First-principles data

With HSE06 ΔSCF on r2SCAN+rVV10 geometries, we obtain for an N atom (in C2H6N; bonded to 2 C, and to Si of the surface) of reacted Zr(NMe2)4 (split into C6H18FN3Zr (with F from the slab, with no bond to the surface) and C2H6N (on Si)) on β-Si$_3$N$_4$(0001):F,NH (6.0 and 6.0 nm⁻²) (adsorbed at an areal density of 0.67/nm²) (remark: its lab check passed, but had no case like this; other products may be lower) a core-level N 1s binding energy (from the vacuum level of the adsorbate-free surface, calibrated to one measured line) of 403.83 eV and a core-level N 1s binding-energy shift (relative to the substrate's own line) of 1.04 eV.